{"formula": "GeNb3C3Sn", "sg": "No. 25", "case": "+0.5% biaxial strain in the (001) plane", "xc": "r2SCAN+rVV10", "lowest Γ-point phonon frequency excluding acoustic modes (imaginary reported as negative) [cm⁻¹]": 40.80}
{"formula": "Ti3MoCuNi", "sg": "No. 139", "case": "+2% biaxial strain in the (110) plane", "xc": "BEEF-vdW", "DOS near E_F (about ±0.4 eV) [states/eV per atom]": 1.192, "strain energy per atom [meV per atom]": 5.487, "mean in-plane stress (negative in compression) [GPa]": 3.174}
{"formula": "ordered Co2Hf0.5Ti0.5Si2", "sg": "No. 65", "xc": "DFT-PBEsol", "resistivity ρ at 300 K [μΩ·cm]": 16}
{"formula": "Ti4TaV3Mn2", "sg": "No. 38", "xc": "DFT-PBEsol", "DOS near E_F (about ±0.4 eV) [states/eV per atom]": 1.500, "frequency of the highest optical mode at Γ in the computed cell [cm⁻¹]": 303.2}
{"formula": "Zr2C", "sg": "No. 166", "xc": "DFT-HSE06", "theoretical band gap E_g [eV]": 0.0}
{"formula": "Yb6LuScO2", "sg": "No. 225", "xc": "MACE-MPA-0 (machine-learned potential)", "longitudinal sound velocity v_l (polycrystalline) [km s⁻¹]": 2.712, "polycrystalline transverse sound velocity [km s⁻¹]": 1.298, "θ_D from elastic constants [K]": 148.4}
{"formula": "ordered KMgP0.5As0.5", "sg": "No. 99", "xc": "DFT-r2SCAN", "theoretical direct gap E_g,dir [eV]": 2.063}
{"formula": "NaAlO2", "sg": "No. 122", "xc": "DFT-r2SCAN", "volume [Å^3/atom]": 12}
{"formula": "Zr3S2Se4", "sg": "P3m1", "case": "on the lattice of Ti3S2Se4", "xc": "DFT (LDA)", "DOS near E_F (about ±0.2 eV) [states/eV per atom]": 0.239}
{"formula": "Sc2HfCo3", "sg": "No. 123", "xc": "DFT-HSE06", "magnetic moment [μB/atom]": 0.2}
{"formula": "Pb4CdS5", "sg": "No. 166", "xc": "revPBE0", "remark": "without LO-TO splitting", "ω_max(Γ) [cm⁻¹]": 245}
{"formula": "ScTlSnBr6", "sg": "No. 149", "case": "+1.5% uniaxial strain along [1-100]", "xc": "DFT-PBEsol", "volume [Å^3/atom]": 35}
{"formula": "Sr4Bi2O", "sg": "No. 139", "xc": "HSEsol", "theoretical direct gap E_g,dir [eV]": 1.536}
{"formula": "Sc4GaAlN6", "sg": "No. 38", "xc": "DFT-HSE06", "crystallographic density D_x [g/cm^3]": 4.710, "mean NN distance [Å]": 2.127, "cell length a [Å]": 4.409, "length of lattice vector b [Å]": 4.397, "c [Å]": 13.12, "mean bond length between the Ga site and its 6 nearest neighbours [Å]": 2.207}
{"formula": "ordered Cd0.2Zn0.8O", "sg": "No. 12", "case": "on the lattice of MgZn4O5", "xc": "DFT-HSE06", "mean NN distance [Å]": 2.067, "mean bond length between the Cd site and its 6 nearest neighbours [Å]": 2.234}
{"formula": "Te2P2S", "sg": "No. 166", "xc": "rVV10", "lowest Γ-point phonon frequency excluding acoustic modes (imaginary reported as negative) [cm⁻¹]": -73.06}
{"formula": "SrMgInAl2", "sg": "No. 44", "xc": "DFT (LDA)", "volume [Å^3/atom]": 24}
{"formula": "Ni6GeSi2", "sg": "No. 189", "xc": "DFT-r2SCAN", "DOS near E_F (about ±0.2 eV) [states/eV per atom]": 0.338}
{"formula": "HfPbO4", "sg": "No. 113", "xc": "r2SCAN0", "theoretical band gap E_g [eV]": 3.5}
{"formula": "In2GaAsPSb", "sg": "No. 8", "case": "+1.12% shear strain between [100] and [010]", "xc": "HISS", "theoretical band gap E_g [eV]": 0.9}
{"formula": "AuRhO2", "sg": "No. 194", "xc": "PET-MAD-S 1.6 (machine-learned potential)", "remark": "without LO-TO splitting", "ω_max(Γ) [cm⁻¹]": 682}
{"formula": "Rb2SrSe2O8", "sg": "No. 166", "xc": "DFT-r2SCAN", "volume [Å^3/atom]": 16}
{"formula": "Ru2InSn", "sg": "P4/mmm", "xc": "DFT-r2SCAN", "ρ_0λ along c [10⁻¹⁶ Ω m²]": 12.31}
{"formula": "MgNbCo2", "sg": "No. 123", "xc": "DFT-PBEsol", "volume [Å^3/atom]": 14}
{"formula": "AuCuF6", "sg": "No. 148", "xc": "DFT (LDA)", "remark": "doubtful: it relaxed to a cell whose proportions differ from the given one's by over 8%", "second-order elastic constant C44 [GPa]": 34.56, "ν_VRH": 0.305, "longitudinal sound velocity v_l (polycrystalline) [km s⁻¹]": 3.377, "polycrystalline transverse sound velocity [km s⁻¹]": 1.789, "θ_D from elastic constants [K]": 262.1}
{"formula": "Ru2AlCu", "sg": "No. 166", "case": "on the lattice of Ru2NiCu", "xc": "DFT-PBEsol", "lowest Γ-point phonon frequency excluding acoustic modes (imaginary reported as negative) [cm⁻¹]": 80.65}
{"formula": "CaPt3ZnAl", "sg": "No. 10", "xc": "DFT-PBEsol", "lowest Γ-point phonon frequency excluding acoustic modes (imaginary reported as negative) [cm⁻¹]": 62.14}
{"formula": "ordered Ba0.5Sr0.5PdGaSn2", "sg": "No. 38", "xc": "r2SCAN+rVV10", "theoretical band gap E_g [eV]": 0.0}
{"formula": "Ga3BN3P", "sg": "No. 156", "xc": "DFT-HSE06", "remark": "doubtful: it includes the strain energy of another functional's geometry", "E_form [eV atom⁻¹]": -0.5}
{"formula": "V5RhZn2", "sg": "No. 115", "xc": "DFT-PBEsol", "lowest Γ-point phonon frequency excluding acoustic modes (imaginary reported as negative) [cm⁻¹]": 133.7}
{"formula": "ordered Hf0.25Zr0.25Ti0.5N", "sg": "No. 25", "xc": "r2SCAN+D3(BJ)+SOC", "volume [Å^3/atom]": 11}
{"formula": "Cu2HgPbS4", "sg": "I-42m", "case": "at 4 GPa", "xc": "DFT-PBEsol", "volume [Å^3/atom]": 21}